1. monoclinic VAu5 (P2/m, no. 10), +1.5% biaxial strain in the (001) plane, other dimensions held: SevenNet-l3i5 (machine-learned potential) highest Gamma-point phonon wavenumber of the calculated cell 155.9 1/cm, E(ε) − E(0) 6.204 meV atom⁻¹, avg. in-plane stress (+ = tension) 3.603 GPa
2. orthorhombic Cu2ZnSiSe4: hybrid DFT (HSE06) highest Gamma-point phonon wavenumber of the calculated cell 430.0 1/cm
3. CaFe2SiP (I4mm): MACE-MPA-0 (machine-learned potential) highest Gamma-point phonon wavenumber of the calculated cell 369.1 1/cm
4. orthorhombic Hf3In (Fmmm, no. 69): DFT (PBEsol) highest Gamma-point phonon wavenumber of the calculated cell 167.1 1/cm
5. rhombohedral ordered Sn0.75Ge0.25O (R3, no. 146): DFT (r2SCAN) highest Gamma-point phonon wavenumber of the calculated cell 493.6 1/cm, mixing energy relative to SnO and GeO in the P213 structure -4.688 meV atom⁻¹
6. orthorhombic SrCuCrAs2 (F222, no. 22): SevenNet-l3i5 (machine-learned potential) highest Gamma-point phonon wavenumber of the calculated cell 241.3 1/cm
7. rhombohedral Al (R-3m, no. 166): MACE-MPA-0 (machine-learned potential) highest Gamma-point phonon wavenumber of the calculated cell 241.3 1/cm
8. orthorhombic MgCd2HgO4 (Cmmm, no. 65): SevenNet-l3i5 (machine-learned potential) highest Gamma-point phonon wavenumber of the calculated cell 431.8 1/cm